| Compound | Symmetry | Method | Remark | Formation energy referenced to the Pmm2 phases of In5P3S3 and Tl5P3S3 [meV/atom] |
|---|---|---|---|---|
| Tl2In3P3S3 | Pm | rSCAN | doubtful: it includes the strain energy of another functional's geometry | 6.400 |
| InP3S3Tl4 | Pmm2 | PBEsol+D3(BJ) | doubtful: it includes the strain energy of another functional's geometry | 9.226 |